{"compound": "HgP2", "space_group": "P43212", "system": "Te substituting for P (next to 2 P), 1 in 32", "method": "r²SCAN", "ΔE_sub [eV]": 1.31}
{"compound": "trigonal magnesium iridium zinc silicide (Mg₃Ir₂ZnSi₂)", "space_group": "#156", "system": "neutral antisite Mg on the Ir sublattice (Mg(Ir)) (site 2 of 2), 32-atom supercell, referenced to the pure elements", "method": "GGA-PBEsol", "energy of formation [eV]": 3.49}
{"compound": "triclinic iron nickel phosphide (Fe₂NiP)", "space_group": "#1", "system": "Os at the Fe position (Os(Fe)) (next to 7 Fe, 3 Ni and 4 P), substitution level 1/16", "method": "HSE", "remark": "doubtful: it includes the strain energy of another functional's geometry", "ΔE_sub [eV]": -0.20}
{"compound": "trigonal hafnium zirconium nitride (Hf₂Zr₃N₄)", "space_group": "#164", "method": "HSE", "remark": "doubtful: it includes the strain energy of another functional's geometry", "heat of formation [eV/atom]": -1.65}
{"compound": "rhombohedral Rh-In compound Rh₃In₄", "space_group": "#166", "method": "MVS", "calculated VBM–CBM gap [eV]": 0.00}
{"compound": "monoclinic indium aluminum gallium phosphide (In₂Al₃GaP₆)", "space_group": "#8", "method": "PET-OMAD-S (machine-learned potential)", "heat of formation [eV/atom]": -0.23}
{"compound": "C15 NbCo₂", "space_group": "#227", "system": "Be at the Co position (Be(Co)), substitution level 1/16", "method": "HSE", "remark": "doubtful: it includes the strain energy of another functional's geometry", "ΔE_sub [eV]": -1.60}
{"compound": "MoSeTe", "space_group": "P63mc", "system": "sheet, 1 layer", "method": "sX-LDA", "remark": "doubtful", "IP [eV]": 6.00}
{"compound": "Cs2CdS2", "space_group": "Ibam", "method": "HSE", "calculated largest energy gap near the Fermi level [eV]": 3.320, "calculated electronic gap between occupied and empty levels [eV]": 3.320}
{"compound": "monoclinic Fe-Co-Ni compound Fe₅Co₂Ni", "space_group": "#6", "system": "neutral antisite Ni on the Fe sublattice (Ni(Fe)) (next to 1 Co, 5 Fe and 2 Ni), 32-atom supercell, referenced to the pure elements", "method": "HSE", "remark": "doubtful: it includes the strain energy of another functional's geometry", "energy of formation [eV]": -0.24}
{"compound": "monoclinic Ti₂Sn₃S₆Se₄", "space_group": "#12", "method": "HSE06+D3(BJ)", "density of states N(E) averaged over approximately EF ± 0.4 eV [states/eV per atom]": 0.100}
{"compound": "GeSi7", "space_group": "Pmma", "system": "Al substituting for Si (site 4 of 5), 1 in 28", "method": "LDA", "remark": "doubtful: it includes the strain energy of another functional's geometry", "ΔE_sub [eV]": 0.82}
{"compound": "monoclinic scandium zirconium oxide (Sc₃ZrO₆)", "space_group": "#11", "system": "N at the O position (N(O)) (site 2 of 6), substitution level 1/24", "method": "r2SCAN+D3(BJ)", "density of states N(E) averaged over approximately EF ± 0.4 eV [states/eV per atom]": 0.070}
{"compound": "orthorhombic Y-Ni-Ga compound YNiGa", "space_group": "#62", "system": "neutral antisite Ni on the Y sublattice (Ni(Y)), 24-atom supercell, referenced to the pure elements", "method": "MACE-MPA-0 (machine-learned potential)", "energy of formation [eV]": 2.09}
{"compound": "hexagonal hafnium indium antimonide (Hf₁₀In₃Sb₃)", "space_group": "#189", "method": "optB88-vdW", "density of states N(E) averaged over approximately EF ± 0.4 eV [states/eV per atom]": 0.628}
{"compound": "BaSi4O9", "space_group": "P-6c2", "system": "Ge substituting for Si (6-fold site), 1 in 8", "method": "LAK", "remark": "doubtful: it includes the strain energy of another functional's geometry", "ΔE_sub [eV]": 2.96}
{"compound": "VPd5As", "space_group": "P4/mmm", "system": "P substituting for As, 1 in 4", "method": "PBEsol+DMFT", "largest long-lived d-shell local moment in the paramagnetic state [Bohr magnetons]": 2.348, "max. instantaneous d moment [Bohr magnetons]": 2.748}
{"compound": "InAsF6", "space_group": "R-3", "system": "(11-20) surface, 15.2 Å film", "method": "GGA-PBEsol", "calculated smallest valence-to-conduction band gap at the same k-point [eV]": 3.549}
{"compound": "triclinic AgCN₄H₄", "space_group": "#2", "method": "vdW-DF3-opt1", "calculated largest energy gap near the Fermi level [eV]": 2.670, "calculated electronic gap between occupied and empty levels [eV]": 2.670}
{"compound": "hexagonal Ba-Ir-In compound BaIr₂In₉", "space_group": "#191", "system": "Sn at the In position (Sn(In)) (10-fold site), substitution level 1/18", "method": "HSE", "density of states N(E) averaged over approximately EF ± 0.4 eV [states/eV per atom]": 0.207}
{"compound": "LiAg3Ru2O6", "space_group": "C2/m", "system": "(010) surface, 13.3 Å film", "method": "HSE12", "max. atomic spin moment ms [Bohr magnetons]": 1.371}
{"compound": "calcium-intercalated graphite (CaC₆)", "measured": "band gap = 0 eV (a metal, no gap)", "method": "v2-sregTM", "calculated VBM–CBM gap [eV]": 0.00}
{"compound": "monoclinic Sn₂Si₃Ge", "space_group": "#4", "method": "MACE-MPA-0 (machine-learned potential)", "bulk elastic modulus [GPa]": 47}
{"compound": "tetragonal Cs₂ThI₂Br₄", "space_group": "#139", "method": "GGA-PBEsol", "conduction-band effective mass [mₑ]": 1.19}
{"compound": "orthorhombic Sr₄FeSbO₈", "space_group": "#65", "system": "As at the O position (As(O)) (next to 1 Fe), substitution level 1/16", "method": "PBEsol+DMFT", "remark": "not the ground state", "largest long-lived d-shell local moment in the paramagnetic state [Bohr magnetons]": 4.700, "max. instantaneous d moment [Bohr magnetons]": 4.729}
{"compound": "orthorhombic francium rubidium bromide (Fr₄RbBr₅)", "space_group": "#71", "system": "(100) surface plane, 7.7 Å thick film", "method": "HSEsol", "electron affinity (EA) [eV]": 1.63}
{"compound": "tetragonal Ta-Ru-Co compound Ta₂Ru₃Co₃", "space_group": "#115", "system": "Zr at the Ta position (Zr(Ta)) (next to 8 Co and 4 Ru), substitution level 1/8", "method": "EV93", "density of states N(E) averaged over approximately EF ± 0.4 eV [states/eV per atom]": 1.155}
{"compound": "(001)-oriented monoclinic Cd₃O₂Cl₂ surface", "space_group": "#14", "system": "8.9 Å thick film", "method": "LDA", "electron affinity (EA) [eV]": 4.78}
{"compound": "L12 Pt₃In", "measured": "a = 3.992 Å (L1_2)", "method": "r²SCAN", "lattice constant a [Å]": 4.014}
{"compound": "(110)-oriented tetragonal Ti-Cr-Rh compound Ti₂CrRh surface", "space_group": "#123", "system": "8.5 Å thick film", "method": "GGA-PBEsol", "density of states N(E) averaged over approximately EF ± 0.2 eV [states/eV per atom]": 1.080, "spin polarization near EF [%]": -20.39, "max. atomic spin moment ms [Bohr magnetons]": 1.808}
{"compound": "In3Ga3AlSb7", "space_group": "Cm", "system": "neutral In-on-Ga antisite (site 2 of 3), 42-atom cell, from the pure elements", "method": "LDA", "remark": "doubtful: it includes the strain energy of another functional's geometry", "energy of formation [eV]": -0.10}
{"compound": "HfIrCoIn", "space_group": "F-43m", "method": "r²SCAN", "density of states N(E) averaged over approximately EF ± 0.4 eV [states/eV per atom]": 0.299, "spin polarization near EF [%]": 66.80, "max. atomic spin moment ms [Bohr magnetons]": 1.329}